Relaxed structures from a DFT study of a Ga vacancy near the interface of pseudomorphic Al0.25Ga0.75N on GaN(0001)

They can include metastable forms and reference structures, such as a clean host or a free molecule. Learned potentials proposed many of the starting structures, and made any amorphous part.

A periodic cell (Al20Ga139N160, charge +1), relaxed in r2SCAN:
319
Lattice="12.7344 0 0 0 11.0283 0 0 0 25.7721" pbc="T T T"
N 12.73 7.323 0.648
N 6.305 1.817 0.729
N 9.612 1.816 0.688
N 1.59 4.629 0.714
N 4.756 4.561 0.72
N 7.957 4.574 0.718
N 11.166 4.558 0.721
N 3.187 7.327 0.693
N 6.361 7.343 0.663
N 9.557 7.345 0.707
N 4.704 10.099 0.704
N 7.96 10.098 0.714
N 11.21 10.101 0.704
N 2.884 1.806 0.833
N 0.298 1.808 0.882
Ga 0.108 9.173 1.248
Ga 7.962 0.913 1.337
Ga 9.559 3.66 1.349
Ga 4.778 6.428 1.336
Ga 7.953 6.431 1.335
Ga 11.148 6.426 1.336
Ga 1.586 6.45 1.332
Ga 3.068 9.183 1.256
Ga 6.343 9.179 1.33
Ga 9.574 9.184 1.341
Ga 4.687 0.888 1.365
Ga 11.22 0.888 1.366
N 1.58 1.114 1.407
Ga 0.047 3.717 1.39
Ga 3.138 3.711 1.378
Ga 6.357 3.666 1.359
N 1.59 1.079 2.988
N 0.02 9.236 3.214
N 3.159 9.239 3.219
N 4.759 0.948 3.291
N 7.959 0.943 3.285
N 11.152 0.949 3.292
N 3.183 3.746 3.309
N 6.362 3.7 3.303
N 9.553 3.698 3.297
N 12.732 3.749 3.318
N 1.589 6.475 3.28
N 4.774 6.471 3.285
N 7.956 6.455 3.287
N 11.145 6.471 3.285
N 6.359 9.214 3.278
N 9.556 9.216 3.285
Ga 1.589 10.186 3.809
Ga 3.189 1.91 3.878
Ga 6.367 1.862 3.928
Ga 9.547 1.863 3.932
Ga 12.725 1.91 3.878
Ga 4.785 4.641 3.942
Ga 7.958 4.618 3.934
Ga 11.128 4.641 3.943
Ga 0.005 7.396 3.911
Ga 3.176 7.396 3.906
Ga 6.368 7.378 3.929
Ga 9.547 7.378 3.926
Ga 4.763 10.129 3.904
Ga 7.957 10.131 3.921
Ga 11.153 10.13 3.906
Ga 1.591 4.655 3.955
N 0.013 1.866 5.83
N 3.167 1.866 5.829
N 1.59 10.175 5.783
N 6.364 1.862 5.876
N 9.552 1.862 5.878
N 1.591 4.635 5.892
N 4.775 4.626 5.886
N 7.958 4.619 5.883
N 11.14 4.626 5.887
N 0.001 7.393 5.861
N 3.18 7.393 5.859
N 6.367 7.377 5.878
N 9.549 7.377 5.876
N 4.77 10.133 5.854
N 7.957 10.133 5.872
N 11.145 10.134 5.855
Ga 4.766 0.944 6.497
Ga 7.957 0.941 6.519
Ga 11.149 0.944 6.498
Ga 1.59 0.954 6.505
Ga -0.001 3.705 6.513
Ga 3.182 3.705 6.513
Ga 6.366 3.701 6.525
Ga 9.549 3.701 6.525
Ga 1.591 6.475 6.518
Ga 4.77 6.468 6.519
Ga 7.958 6.457 6.523
Ga 11.144 6.468 6.519
Ga 0.01 9.233 6.488
Ga 3.171 9.233 6.488
Ga 6.363 9.216 6.513
Ga 9.552 9.215 6.514
N 0.007 9.217 8.444
N 3.174 9.217 8.446
N 1.59 0.94 8.452
N 4.769 0.94 8.451
N 7.957 0.938 8.469
N 11.147 0.94 8.452
N 3.182 3.693 8.462
N 6.365 3.695 8.476
N 9.55 3.696 8.474
N 12.733 3.693 8.465
N 1.591 6.457 8.466
N 4.77 6.456 8.469
N 7.958 6.453 8.473
N 11.144 6.456 8.469
N 6.363 9.212 8.465
N 9.552 9.211 8.467
Ga -0.001 1.855 9.109
Ga 3.182 1.857 9.107
Ga 6.363 1.853 9.109
Ga 9.552 1.855 9.107
Ga 1.592 4.616 9.106
Ga 4.771 4.616 9.111
Ga 7.959 4.614 9.117
Ga 11.142 4.616 9.111
Ga 0.001 7.379 9.105
Ga 3.181 7.378 9.107
Ga 6.365 7.372 9.11
Ga 9.55 7.371 9.113
Ga 1.589 10.133 9.107
Ga 4.77 10.131 9.101
Ga 7.956 10.128 9.111
Ga 11.147 10.131 9.102
N 0 1.846 11.062
N 3.182 1.848 11.057
N 6.364 1.844 11.064
N 9.551 1.847 11.059
N 1.593 4.608 11.061
N 4.771 4.608 11.065
N 7.96 4.606 11.07
N 11.14 4.608 11.065
N -0.001 7.367 11.057
N 3.182 7.364 11.062
N 6.366 7.363 11.062
N 9.55 7.361 11.067
N 1.588 10.123 11.06
N 4.774 10.122 11.058
N 7.955 10.12 11.065
N 11.146 10.122 11.058
Ga 1.592 0.93 11.709
Ga 4.772 0.929 11.708
Ga 7.959 0.929 11.708
Ga 11.141 0.929 11.708
Ga 0 3.686 11.697
Ga 3.181 3.684 11.708
Ga 6.365 3.685 11.698
Ga 9.551 3.683 11.709
Ga 1.589 6.446 11.706
Ga 4.774 6.445 11.708
Ga 7.956 6.444 11.711
Ga 11.144 6.445 11.708
Ga -0.001 9.2 11.708
Ga 3.182 9.202 11.697
Ga 6.364 9.199 11.707
Ga 9.551 9.201 11.696
N -0.001 3.677 13.645
N 6.365 3.676 13.647
N 3.182 9.192 13.645
N 9.55 9.193 13.645
N 1.622 0.938 13.669
N 4.743 0.938 13.668
N 7.989 0.939 13.669
N 11.111 0.938 13.669
N 3.182 3.641 13.669
N 9.55 3.641 13.671
N 1.56 6.452 13.667
N 4.804 6.452 13.669
N 7.927 6.452 13.671
N 11.173 6.452 13.669
N -0.001 9.156 13.669
N 6.365 9.157 13.669
Ga -0.001 1.839 14.289
Al 3.183 1.838 14.276
Ga 6.366 1.838 14.29
Al 9.55 1.838 14.277
Ga 1.59 4.595 14.288
Ga 4.774 4.595 14.289
Ga 7.957 4.594 14.289
Ga 11.142 4.595 14.289
Al -0.001 7.352 14.275
Ga 3.182 7.353 14.288
Al 6.365 7.353 14.276
Ga 9.55 7.354 14.288
Ga 1.591 10.11 14.289
Ga 4.774 10.11 14.289
Ga 7.958 10.11 14.289
Ga 11.141 10.11 14.289
N 3.183 1.829 16.174
N 9.55 1.829 16.175
N -0.001 1.865 16.249
N 1.56 4.567 16.249
N 4.804 4.567 16.249
N 7.927 4.568 16.25
N 11.173 4.567 16.249
N -0.001 7.343 16.173
N 6.365 7.345 16.173
N 3.182 7.379 16.248
N 9.55 7.381 16.248
N 1.622 10.083 16.249
N 4.743 10.084 16.249
N 7.989 10.084 16.25
N 11.11 10.084 16.249
N 6.365 1.865 16.25
Al 3.183 9.181 16.848
Al 9.55 9.182 16.849
Ga 1.597 0.914 16.853
Ga 4.767 0.914 16.855
Ga 7.964 0.915 16.856
Ga 11.136 0.914 16.855
Al -0.001 3.665 16.851
Ga 3.182 3.658 16.855
Al 6.365 3.666 16.851
Ga 9.55 3.659 16.855
Ga 1.585 6.426 16.852
Ga 4.78 6.426 16.851
Ga 7.952 6.428 16.85
Ga 11.147 6.426 16.851
Ga 6.365 9.176 16.853
Ga 12.732 9.174 16.851
N 0.001 3.654 18.749
N 6.364 3.657 18.749
N 3.184 9.173 18.744
N 9.551 9.176 18.747
N 1.624 0.919 18.816
N 4.739 0.923 18.82
N 7.991 0.924 18.82
N 11.111 0.923 18.82
N 3.18 3.616 18.819
N 9.551 3.619 18.818
N 1.558 6.431 18.815
N 4.808 6.432 18.814
N 7.925 6.436 18.812
N 11.174 6.431 18.814
N 6.364 9.138 18.817
N 12.731 9.134 18.813
Ga 0.003 1.823 19.424
Al 3.179 1.817 19.425
Ga 6.363 1.825 19.424
Al 9.552 1.819 19.423
Ga 1.585 4.569 19.422
Ga 4.776 4.57 19.419
Ga 7.952 4.574 19.415
Ga 11.15 4.57 19.419
Ga 3.184 7.34 19.411
Al 6.366 7.335 19.412
Ga 9.55 7.341 19.412
Al 12.732 7.332 19.411
Ga 1.596 10.086 19.41
Ga 4.767 10.092 19.422
Ga 7.963 10.091 19.417
Ga 11.137 10.091 19.42
N 3.169 1.803 21.327
N 9.557 1.811 21.322
N 6.365 7.33 21.306
N 12.732 7.325 21.304
N 0.013 1.841 21.396
N 6.359 1.848 21.393
N 1.558 4.542 21.391
N 4.799 4.542 21.386
N 11.183 4.542 21.387
N 7.924 4.551 21.378
N 3.184 7.363 21.374
N 9.552 7.368 21.376
N 1.624 10.056 21.373
N 4.737 10.073 21.392
N 7.991 10.07 21.382
N 11.114 10.073 21.39
Ga 1.596 0.866 21.999
Ga 4.755 0.905 22.002
Ga 7.965 0.902 21.987
Ga 11.148 0.905 21.998
Al 0.004 3.637 22
Ga 3.178 3.63 21.998
Ga 9.55 3.646 21.981
Al 6.365 3.652 21.983
Ga 1.585 6.408 21.965
Ga 4.781 6.407 21.97
Ga 7.952 6.414 21.973
Ga 11.147 6.407 21.97
Ga 0.004 9.154 21.973
Al 3.178 9.161 21.976
Ga 6.365 9.161 21.974
Al 9.552 9.168 21.977
N 0.012 3.611 23.913
N 6.364 3.649 23.879
N 9.55 3.61 23.942
N 1.556 6.418 23.921
N 4.812 6.412 23.93
N 7.923 6.431 23.933
N 11.174 6.411 23.93
N 3.181 9.146 23.875
N 6.362 9.132 23.938
N 12.732 9.105 23.937
N 9.554 9.171 23.875
N 1.622 0.824 23.989
N 4.7 0.929 23.988
N 7.995 0.924 23.954
N 11.145 0.928 23.983
N 3.167 3.572 23.978
Ga 6.354 1.821 24.545
Ga 1.587 4.573 24.541
Ga 4.773 4.554 24.538
Ga 7.954 4.571 24.535
Ga 11.149 4.554 24.538
Ga 3.188 7.307 24.517
Al 6.364 7.328 24.536
Ga 9.552 7.331 24.526
Al 12.728 7.304 24.527
Ga 4.762 10.081 24.526
Ga 7.962 10.086 24.533
Ga 11.147 10.081 24.525
Ga 0.067 1.781 24.594
Al 3.109 1.778 24.604
Al 9.566 1.818 24.558
Ga 1.595 9.993 24.636

A periodic cell (Al20Ga139N160, charge +1), relaxed in r2SCAN:
319
Lattice="12.7344 0 0 0 11.0283 0 0 0 25.7721" pbc="T T T"
N 3.345 1.931 0.606
N 6.441 1.827 0.714
N 9.682 1.795 0.703
N 11.231 4.495 0.739
N 1.639 4.598 0.702
N 4.833 4.631 0.709
N 8.013 4.565 0.719
N 9.576 7.308 0.711
N 12.732 7.305 0.665
N 3.217 7.358 0.71
N 6.402 7.356 0.664
N 1.576 10.005 0.672
N 4.796 10.107 0.7
N 7.988 10.09 0.715
N 11.149 10.058 0.709
Ga 4.751 0.935 1.294
Ga 7.99 0.897 1.342
Ga 3.244 3.644 1.3
Ga 6.388 3.664 1.334
Ga 7.962 6.413 1.335
Ga 11.171 6.406 1.342
Ga 1.623 6.468 1.324
Ga 4.806 6.453 1.33
Ga 0.043 9.165 1.313
Ga 3.163 9.244 1.312
Ga 6.369 9.187 1.33
Ga 9.591 3.638 1.365
Ga 9.543 9.137 1.352
Ga 11.099 0.738 1.496
Ga 0.135 3.782 1.481
N 0.756 1.296 1.991
N 1.413 0.99 3.055
N 4.724 0.931 3.273
N 7.921 0.92 3.297
N 3.165 3.732 3.272
N 6.35 3.684 3.293
N 9.535 3.674 3.316
N 7.94 6.437 3.293
N 11.118 6.442 3.296
N 1.574 6.456 3.287
N 4.764 6.463 3.292
N 3.145 9.232 3.285
N 6.342 9.201 3.29
N 9.522 9.191 3.304
N 12.671 9.177 3.28
N 11.052 0.914 3.391
N 12.703 3.736 3.379
Ga 3.165 1.91 3.843
Ga 6.321 1.847 3.919
Ga 4.769 4.626 3.92
Ga 7.93 4.604 3.936
Ga 12.713 7.35 3.938
Ga 3.171 7.383 3.918
Ga 6.352 7.369 3.934
Ga 9.521 7.355 3.94
Ga 1.517 10.079 3.871
Ga 4.747 10.128 3.917
Ga 7.926 10.111 3.939
Ga 9.453 1.855 3.986
Ga 12.512 1.958 4.042
Ga 1.611 4.643 3.969
Ga 11.081 4.645 3.976
Ga 11.105 10.069 3.985
N 3.133 1.845 5.815
N 1.558 10.138 5.833
N 6.336 1.848 5.876
N 9.515 1.85 5.921
N 12.699 1.853 5.917
N 1.574 4.614 5.904
N 4.754 4.606 5.877
N 7.938 4.604 5.889
N 11.115 4.609 5.915
N 3.162 7.37 5.875
N 6.349 7.362 5.887
N 9.53 7.359 5.891
N 12.714 7.362 5.889
N 4.753 10.121 5.873
N 7.936 10.118 5.891
N 11.115 10.11 5.916
Ga 1.576 0.925 6.518
Ga 4.738 0.931 6.496
Ga 7.915 0.923 6.541
Ga 3.168 3.68 6.513
Ga 6.343 3.685 6.523
Ga 4.754 6.446 6.52
Ga 7.935 6.441 6.532
Ga 1.579 6.457 6.535
Ga 11.121 6.453 6.545
Ga 3.159 9.21 6.502
Ga 6.34 9.2 6.525
Ga 9.515 9.19 6.546
Ga 12.719 9.2 6.529
Ga 11.094 0.913 6.56
Ga 9.519 3.691 6.554
Ga 12.717 3.714 6.558
N 1.573 0.928 8.463
N 4.749 0.931 8.454
N 7.935 0.925 8.486
N 11.123 0.926 8.494
N 3.167 3.679 8.464
N 6.35 3.684 8.476
N 9.533 3.685 8.495
N 12.718 3.686 8.494
N 1.577 6.443 8.481
N 4.757 6.442 8.472
N 7.942 6.44 8.481
N 11.127 6.444 8.49
N 3.16 9.203 8.46
N 6.347 9.199 8.475
N 9.531 9.196 8.492
N 12.722 9.2 8.476
Ga 3.167 1.845 9.114
Ga 6.341 1.845 9.115
Ga 9.526 1.846 9.13
Ga 12.719 1.843 9.126
Ga 1.585 4.605 9.121
Ga 4.758 4.604 9.113
Ga 7.939 4.604 9.126
Ga 11.123 4.606 9.133
Ga 3.17 7.365 9.114
Ga 6.349 7.36 9.115
Ga 9.532 7.356 9.13
Ga 12.722 7.362 9.124
Ga 1.577 10.119 9.118
Ga 4.755 10.121 9.106
Ga 7.936 10.116 9.126
Ga 11.128 10.112 9.127
N 3.172 1.843 11.061
N 6.354 1.84 11.067
N 9.54 1.842 11.074
N 12.726 1.84 11.073
N 1.587 4.601 11.071
N 4.762 4.601 11.066
N 7.95 4.601 11.076
N 11.132 4.601 11.08
N 3.175 7.357 11.066
N 6.357 7.357 11.064
N 9.541 7.353 11.078
N 12.726 7.358 11.07
N 1.58 10.117 11.068
N 4.766 10.117 11.06
N 7.946 10.115 11.075
N 11.136 10.114 11.076
Ga 1.585 0.925 11.715
Ga 4.763 0.923 11.71
Ga 7.948 0.924 11.715
Ga 11.132 0.924 11.717
Ga 3.176 3.678 11.712
Ga 6.356 3.68 11.7
Ga 9.54 3.679 11.719
Ga 12.728 3.681 11.705
Ga 1.584 6.44 11.711
Ga 4.768 6.439 11.708
Ga 7.946 6.439 11.715
Ga 11.136 6.44 11.718
Ga 3.176 9.197 11.698
Ga 6.355 9.193 11.709
Ga 9.541 9.194 11.706
Ga 12.727 9.194 11.716
N -0.001 3.677 13.649
N 6.365 3.677 13.644
N 3.182 9.192 13.643
N 9.549 9.192 13.649
N 1.621 0.939 13.671
N 4.742 0.938 13.667
N 7.988 0.939 13.671
N 11.111 0.938 13.673
N 3.182 3.641 13.669
N 9.549 3.642 13.674
N 1.56 6.452 13.668
N 4.805 6.452 13.666
N 7.926 6.452 13.671
N 11.172 6.452 13.674
N -0.001 9.157 13.672
N 6.364 9.156 13.666
Ga -0.001 1.84 14.29
Al 3.184 1.839 14.274
Ga 6.366 1.84 14.285
Al 9.55 1.839 14.277
Ga 1.591 4.596 14.287
Ga 4.776 4.597 14.284
Ga 7.957 4.596 14.287
Ga 11.143 4.596 14.29
Al 0 7.353 14.274
Ga 3.184 7.354 14.283
Al 6.366 7.353 14.273
Ga 9.549 7.353 14.289
Ga 1.592 10.111 14.287
Ga 4.775 10.11 14.284
Ga 7.957 10.11 14.286
Ga 11.141 10.11 14.29
N 3.19 1.836 16.167
N 9.559 1.835 16.171
N 0.006 1.872 16.247
N 6.375 1.872 16.24
N 1.566 4.575 16.243
N 4.815 4.576 16.239
N 7.935 4.575 16.242
N 11.181 4.574 16.247
N 0.006 7.35 16.166
N 3.191 7.386 16.237
N 6.374 7.35 16.165
N 9.556 7.385 16.244
N 1.629 10.09 16.243
N 4.752 10.089 16.238
N 7.996 10.089 16.241
N 11.117 10.091 16.247
Ga 1.606 0.921 16.845
Ga 4.78 0.919 16.84
Ga 7.971 0.919 16.844
Ga 11.144 0.921 16.849
Al 0.008 3.674 16.845
Ga 3.193 3.669 16.84
Al 6.375 3.674 16.84
Ga 9.556 3.667 16.845
Ga 1.594 6.437 16.841
Ga 4.79 6.435 16.843
Ga 7.959 6.434 16.846
Ga 11.155 6.435 16.845
Ga 0.007 9.179 16.841
Al 3.193 9.187 16.836
Ga 6.375 9.18 16.844
Al 9.555 9.187 16.841
N 0.014 3.669 18.744
N 6.384 3.67 18.732
N 3.2 9.183 18.725
N 9.561 9.182 18.734
N 1.64 0.933 18.809
N 4.762 0.932 18.796
N 8.008 0.932 18.802
N 11.126 0.933 18.816
N 3.201 3.636 18.796
N 9.563 3.632 18.804
N 1.573 6.45 18.797
N 4.824 6.448 18.799
N 7.94 6.445 18.805
N 11.188 6.447 18.803
N 0.012 9.143 18.799
N 6.383 9.146 18.801
Ga 0.019 1.838 19.406
Al 3.209 1.836 19.39
Ga 6.385 1.84 19.405
Al 9.56 1.835 19.401
Ga 1.609 4.593 19.393
Ga 4.801 4.589 19.403
Ga 7.967 4.586 19.409
Ga 11.156 4.59 19.4
Al 0.014 7.343 19.403
Al 6.382 7.347 19.405
Ga 3.201 7.353 19.401
Ga 9.563 7.351 19.407
Ga 1.614 10.091 19.39
Ga 4.786 10.1 19.4
Ga 7.977 10.101 19.408
Ga 11.149 10.091 19.396
N 3.223 1.837 21.276
N 9.567 1.833 21.297
N 0.018 7.34 21.294
N 6.39 7.344 21.294
N 1.647 10.067 21.347
N 0.027 1.865 21.406
N 6.397 1.87 21.363
N 1.587 4.578 21.352
N 4.836 4.57 21.359
N 7.952 4.565 21.371
N 11.19 4.571 21.364
N 3.207 7.381 21.358
N 9.57 7.378 21.37
N 4.764 10.082 21.354
N 8.013 10.084 21.369
N 11.125 10.071 21.359
Ga 1.675 0.886 21.914
Ga 11.129 0.891 21.916
Al 0.027 3.704 21.924
Ga 4.803 0.912 21.964
Ga 7.983 0.913 21.979
Ga 3.213 3.666 21.959
Al 6.389 3.667 21.972
Ga 9.57 3.661 21.977
Ga 1.612 6.437 21.966
Ga 4.804 6.429 21.969
Ga 7.968 6.426 21.97
Ga 11.168 6.43 21.972
Ga 0.023 9.168 21.965
Al 3.211 9.178 21.965
Ga 6.385 9.174 21.968
Al 9.564 9.174 21.97
N 3.209 9.186 23.847
N 1.691 0.914 23.897
N 4.779 0.927 23.904
N 8.042 0.931 23.943
N 11.146 0.915 23.93
N 3.209 3.641 23.901
N 9.589 3.613 23.946
N 0.036 3.679 23.853
N 6.396 3.665 23.866
N 1.581 6.447 23.925
N 4.835 6.45 23.922
N 7.947 6.435 23.93
N 11.201 6.423 23.937
N 0.014 9.133 23.912
N 6.394 9.142 23.924
N 9.574 9.173 23.868
Ga 0.068 1.809 24.092
Ga 6.391 1.83 24.536
Ga 1.642 4.594 24.518
Ga 4.806 4.589 24.532
Ga 7.98 4.575 24.534
Ga 11.176 4.569 24.544
Al 0.024 7.339 24.539
Al 6.389 7.345 24.536
Ga 9.571 7.333 24.524
Ga 3.212 7.364 24.529
Ga 4.791 10.103 24.521
Ga 7.983 10.094 24.53
Ga 11.169 10.069 24.523
Al 3.235 1.845 24.574
Al 9.597 1.821 24.559
Ga 1.62 10.088 24.575

A periodic cell (Al20Ga139N160, charge +1), relaxed in r2SCAN:
319
Lattice="12.7344 0 0 0 11.0283 0 0 0 25.7721" pbc="T T T"
N 3.352 1.94 0.618
N 6.376 1.843 0.713
N 9.532 1.836 0.668
N 12.562 1.934 0.653
N 1.595 4.608 0.714
N 4.786 4.62 0.715
N 7.957 4.593 0.713
N 11.143 4.597 0.712
N 9.544 7.349 0.712
N 12.723 7.342 0.671
N 3.187 7.362 0.716
N 6.37 7.356 0.668
N 1.583 9.931 0.663
N 4.779 10.111 0.715
N 7.957 10.105 0.712
N 11.126 10.101 0.711
Ga 7.96 0.907 1.349
Ga 11.139 0.902 1.35
Ga 3.182 3.675 1.349
Ga 9.552 3.667 1.339
Ga 1.588 6.449 1.341
Ga 7.951 6.435 1.34
Ga 11.14 6.442 1.347
Ga 4.789 6.452 1.348
Ga 6.367 9.185 1.341
Ga 4.754 0.913 1.354
Ga 0.024 3.68 1.362
Ga 6.366 3.678 1.351
Ga 3.191 9.218 1.367
Ga 9.542 9.185 1.352
Ga 12.718 9.193 1.351
N 4.783 0.918 3.304
N 7.959 0.917 3.297
N 11.13 0.915 3.298
N 0 3.686 3.306
N 3.188 3.685 3.301
N 6.368 3.676 3.301
N 9.55 3.673 3.293
N 1.59 6.438 3.296
N 4.78 6.439 3.298
N 7.955 6.434 3.295
N 11.139 6.435 3.297
N 3.19 9.187 3.311
N 6.366 9.188 3.297
N 9.547 9.189 3.303
N 12.724 9.182 3.301
N 1.596 0.917 3.489
Ga 3.192 1.845 3.917
Ga 6.371 1.84 3.938
Ga 9.546 1.839 3.939
Ga 12.723 1.842 3.907
Ga 1.594 4.6 3.938
Ga 4.779 4.601 3.937
Ga 7.959 4.597 3.934
Ga 11.137 4.598 3.936
Ga 3.185 7.349 3.939
Ga 12.731 7.348 3.941
Ga 6.369 7.354 3.942
Ga 9.546 7.351 3.938
Ga 1.587 10.097 3.918
Ga 4.779 10.109 3.943
Ga 7.956 10.108 3.939
Ga 11.137 10.107 3.94
N 3.192 1.843 5.897
N 6.37 1.839 5.89
N 9.549 1.839 5.889
N 12.728 1.841 5.889
N 1.593 4.598 5.891
N 4.779 4.598 5.889
N 7.96 4.596 5.887
N 11.14 4.596 5.887
N 3.185 7.35 5.891
N 12.732 7.349 5.891
N 6.369 7.353 5.892
N 9.549 7.352 5.889
N 1.591 10.099 5.897
N 4.777 10.109 5.894
N 7.958 10.11 5.891
N 11.14 10.108 5.891
Ga 1.592 0.919 6.511
Ga 4.782 0.918 6.528
Ga 7.959 0.918 6.53
Ga 11.137 0.917 6.525
Ga -0.001 3.682 6.525
Ga 3.187 3.684 6.527
Ga 6.369 3.677 6.529
Ga 9.55 3.677 6.528
Ga 1.592 6.436 6.53
Ga 4.778 6.434 6.53
Ga 7.959 6.432 6.53
Ga 11.139 6.432 6.529
Ga 3.188 9.186 6.53
Ga 6.37 9.189 6.532
Ga 9.547 9.188 6.531
Ga 12.728 9.185 6.528
N 1.591 0.919 8.471
N 4.775 0.92 8.48
N 7.958 0.919 8.48
N 11.142 0.92 8.477
N -0.001 3.676 8.479
N 3.183 3.677 8.479
N 6.367 3.677 8.482
N 9.549 3.677 8.479
N 1.591 6.433 8.48
N 4.774 6.434 8.481
N 7.958 6.433 8.48
N 11.141 6.433 8.48
N -0.001 9.191 8.48
N 3.182 9.191 8.483
N 6.366 9.191 8.482
N 9.549 9.19 8.483
Ga 0 1.837 9.117
Ga 3.182 1.838 9.116
Ga 6.368 1.839 9.121
Ga 9.549 1.84 9.117
Ga 1.592 4.596 9.119
Ga 4.776 4.597 9.121
Ga 7.96 4.597 9.121
Ga 11.139 4.596 9.12
Ga 3.183 7.35 9.121
Ga 6.367 7.352 9.12
Ga 9.549 7.351 9.121
Ga 12.733 7.351 9.118
Ga 1.589 10.111 9.118
Ga 4.777 10.11 9.12
Ga 7.957 10.111 9.122
Ga 11.141 10.11 9.119
N -0.001 1.836 11.07
N 3.181 1.839 11.066
N 6.365 1.836 11.072
N 9.55 1.839 11.066
N 1.592 4.597 11.071
N 4.771 4.597 11.072
N 7.96 4.597 11.073
N 11.139 4.597 11.071
N 3.182 7.351 11.073
N 6.366 7.353 11.069
N 9.549 7.35 11.073
N 12.733 7.353 11.067
N 1.588 10.112 11.07
N 4.775 10.112 11.072
N 7.955 10.111 11.073
N 11.143 10.112 11.071
Ga 1.591 0.921 11.714
Ga 4.772 0.921 11.714
Ga 7.959 0.92 11.714
Ga 11.139 0.921 11.713
Ga 3.182 3.675 11.714
Ga 6.365 3.677 11.703
Ga 9.549 3.675 11.714
Ga 12.732 3.677 11.702
Ga 1.588 6.435 11.713
Ga 4.775 6.435 11.714
Ga 7.955 6.435 11.715
Ga 11.142 6.435 11.714
Ga 3.181 9.191 11.703
Ga 6.365 9.189 11.714
Ga 9.548 9.19 11.703
Ga 12.732 9.19 11.713
N 6.364 3.678 13.648
N 12.731 3.677 13.647
N 3.18 9.192 13.647
N 9.548 9.192 13.647
N 1.619 0.939 13.67
N 4.741 0.938 13.67
N 7.987 0.939 13.671
N 11.109 0.938 13.67
N 3.18 3.642 13.67
N 9.548 3.642 13.671
N 1.558 6.452 13.67
N 4.803 6.452 13.671
N 7.925 6.452 13.671
N 11.171 6.452 13.67
N 6.364 9.156 13.671
N 12.731 9.156 13.67
Al 3.18 1.84 14.276
Ga 6.364 1.84 14.289
Al 9.548 1.84 14.276
Ga 12.731 1.84 14.289
Ga 1.588 4.596 14.289
Ga 4.773 4.597 14.289
Ga 7.956 4.597 14.289
Ga 11.14 4.596 14.289
Ga 3.181 7.354 14.288
Al 6.364 7.354 14.276
Ga 9.548 7.354 14.289
Al 12.731 7.353 14.275
Ga 1.589 10.111 14.289
Ga 4.772 10.111 14.289
Ga 7.956 10.111 14.288
Ga 11.139 10.111 14.289
N 3.18 1.84 16.168
N 9.547 1.84 16.169
N 6.363 1.876 16.244
N 12.73 1.876 16.243
N 1.557 4.579 16.243
N 4.803 4.58 16.244
N 7.924 4.579 16.244
N 11.169 4.579 16.244
N 3.18 7.39 16.243
N 6.364 7.354 16.169
N 9.547 7.389 16.244
N 12.73 7.354 16.168
N 1.619 10.094 16.243
N 4.74 10.093 16.244
N 7.986 10.094 16.243
N 11.107 10.093 16.244
Ga 1.594 0.925 16.846
Ga 4.765 0.925 16.847
Ga 7.961 0.924 16.847
Ga 11.132 0.924 16.847
Ga 3.18 3.671 16.847
Al 6.363 3.678 16.843
Ga 9.547 3.671 16.848
Al 12.73 3.678 16.843
Ga 1.582 6.439 16.847
Ga 4.777 6.439 16.848
Ga 7.949 6.438 16.848
Ga 11.145 6.439 16.848
Al 3.179 9.192 16.843
Ga 6.363 9.185 16.847
Al 9.546 9.192 16.843
Ga 12.73 9.185 16.847
N 6.362 3.679 18.736
N 12.729 3.679 18.735
N 3.178 9.193 18.735
N 9.544 9.192 18.735
N 1.62 0.941 18.803
N 4.738 0.941 18.805
N 7.987 0.94 18.805
N 11.104 0.94 18.804
N 3.179 3.641 18.805
N 9.546 3.641 18.805
N 1.554 6.456 18.804
N 4.803 6.455 18.805
N 7.921 6.454 18.806
N 11.171 6.455 18.805
N 6.362 9.154 18.805
N 12.729 9.154 18.804
Al 3.178 1.841 19.404
Ga 6.363 1.847 19.406
Al 9.546 1.841 19.406
Ga 12.73 1.847 19.405
Ga 1.582 4.596 19.404
Ga 4.777 4.595 19.407
Ga 7.949 4.594 19.409
Ga 11.143 4.595 19.406
Ga 3.179 7.362 19.407
Al 6.362 7.355 19.407
Ga 9.546 7.361 19.407
Al 12.73 7.355 19.406
Ga 1.592 10.109 19.405
Ga 4.765 10.108 19.404
Ga 7.96 10.108 19.407
Ga 11.131 10.107 19.404
N 3.178 1.842 21.296
N 9.544 1.841 21.297
N 6.362 7.355 21.299
N 12.73 7.355 21.298
N 6.362 1.879 21.367
N 12.729 1.878 21.366
N 1.554 4.582 21.363
N 4.804 4.581 21.367
N 7.921 4.578 21.37
N 11.17 4.579 21.367
N 3.179 7.394 21.369
N 9.546 7.391 21.368
N 1.618 10.095 21.366
N 4.738 10.092 21.364
N 7.986 10.092 21.368
N 11.102 10.091 21.362
Ga 1.592 0.926 21.963
Ga 4.764 0.924 21.961
Ga 7.959 0.924 21.967
Ga 11.13 0.921 21.961
Ga 3.178 3.675 21.961
Al 6.362 3.679 21.97
Ga 9.547 3.671 21.968
Al 12.732 3.68 21.963
Ga 1.581 6.442 21.969
Ga 4.776 6.441 21.969
Ga 7.947 6.439 21.968
Ga 11.144 6.439 21.967
Al 3.178 9.196 21.966
Ga 6.361 9.185 21.968
Al 9.544 9.191 21.968
Ga 12.726 9.187 21.964
N 1.616 0.944 23.93
N 4.737 0.938 23.918
N 7.986 0.941 23.929
N 11.098 0.934 23.916
N 3.176 3.646 23.917
N 9.548 3.637 23.93
N 0.001 3.683 23.857
N 6.36 3.678 23.868
N 1.553 6.461 23.931
N 4.803 6.459 23.93
N 7.918 6.453 23.929
N 11.174 6.454 23.929
N 3.18 9.199 23.861
N 6.36 9.152 23.929
N 9.541 9.189 23.865
N 12.722 9.154 23.92
Al 3.176 1.845 24.538
Ga 6.356 1.843 24.525
Al 9.547 1.838 24.532
Ga 12.727 1.842 24.529
Ga 1.586 4.599 24.525
Ga 4.77 4.596 24.528
Ga 7.951 4.593 24.526
Ga 11.147 4.591 24.525
Ga 3.178 7.369 24.529
Al 6.362 7.355 24.537
Ga 9.545 7.355 24.526
Al 12.73 7.36 24.536
Ga 1.584 10.121 24.537
Ga 4.767 10.112 24.528
Ga 7.956 10.108 24.526
Ga 11.131 10.107 24.521
